Calculated properties

Within DFT-LDA, BaInSb (P3m1) (remark: doubtful) is found to have an electron band mass of 0.28 m_e.
Within r2SCAN+D4, AlGa$_4$P$_5$ (Imm2) (remark: doubtful) is found to have an electron band mass of 0.34 m_e.
O$_6$PbSn$_2$Sr (R3) was studied in r2SCAN+rVV10, where its electron band mass equals 0.61 m_e.
AlAs$_3$GaY (C222$_1$) was studied in hybrid DFT (HSE06), where its electron band mass equals 0.38 m_e.
Ag$_4$Au$_2$NaRbS$_4$ (C2/m) was studied in AM05, where its electron band mass equals 0.38 m_e.
Within DFT (r2SCAN), BaCdSr$_2$Te$_4$ (P2/m) (remark: doubtful) is found to have an electron band mass of 0.16 m_e.
Mg$_3$Se$_4$Zn (P$\bar{4}$3m) was studied in DFT (r2SCAN), where its electron band mass equals 0.20 m_e.
AlGaN$_2$ (P3m1) (under 9 GPa) was studied in DFT-LDA, where its electron band mass equals 0.26 m_e.
BaCF$_2$MgO$_3$ (P6$_3$/m) was studied in r2SCAN+D4, where its electron band mass equals 1.39 m_e.
Within hybrid DFT (HSE06), SnGe7Si4 (P3m1) (remark: doubtful: the gap is so narrow that the bands may be inverted) is found to have an electron band mass of 0.09 m_e.
Within HISS, LaO$_3$Sb (R3m) is found to have an electron band mass of 0.70 m_e.
Within DFT (PBEsol), magnesium metaniobate (C2/m) (remark: doubtful) is found to have an electron band mass of 1.60 m_e.
Within DFT (PBEsol), AlAs$_2$Ga$_2$P (Cm) is found to have an electron band mass of 0.09 m_e.
Within DFT (r2SCAN), MoIn2SbO8 (Cmmm) (remark: not the ground state) is found to have an electron band mass of 0.70 m_e.
Within hybrid DFT (HSE06), Ge$_2$MgO$_6$Sn (R3) is found to have an electron band mass of 0.34 m_e.
ZnGaPO (Pca21) was studied in AK13, where its electron band mass equals 0.24 m_e.